DFT results

Compound, Space group, Theory, Remark, Electron band mass [m0]
ordered CsPbCl2.5Br0.5, Amm2, r2SCAN+SOC, -, 0.25
PtZrHfS6, Cm, TASK, -, 1.27
SnCa4N4, P-1, r2SCAN+rVV10, -, 0.30
Li2MgC2O6, R-3m, EV93, -, 1.06
Al2GeTe, I-42d, DFT (r2SCAN), doubtful, 0.33
PbBa2SrTeSe3, Pm, DFT (r2SCAN), -, 0.43
Zn3TeN4, I-42m, r2SCAN+D3(BJ)+SOC, -, 0.11
BaSrW2O8, I-4m2, r2SCAN-L, -, 1.16
ScAgS2, P-4m2, hybrid DFT (HSE06), -, 1.14
GaYF6, Fm-3m, DFT (r2SCAN), -, 0.61
Ca4AsTe2Cl, I4/mmm, DFT (PBEsol), -, 0.34
Ta2CaK2O7, I4/mmm, DFT-LDA, -, 0.42
AuAgBa2O4, C2/m, DFT (r2SCAN), -, 0.72
SnSc2Se4, Fd-3m, TM, -, 0.68
ZnLiAsO4, I-4, DFT (PBEsol), -, 0.46
MgHgS2, P3m1, TASK, -, 0.22
Ba4AsBr4Cl, Immm, DFT (PBEsol), -, 0.47
ordered CsK0.5Rb0.5AgSb, Pm, vdW-DF3-opt2, -, 0.29
W2ZrO8, P-3m1, vdW-DF-cx+U, -, 0.80
Cs3InCl6, R-3, DFT (PBEsol), -, 0.62
InAgCa2Se4, I-42m, DFT (PBEsol), -, 0.19
AlAuSe2, P2/c, mBEEF, -, 0.19
Ta3NaK2O9, P-3m1, optB86b-vdW, -, 0.40
KAuBr2, P63/mmc, HISS+SOC, -, 0.54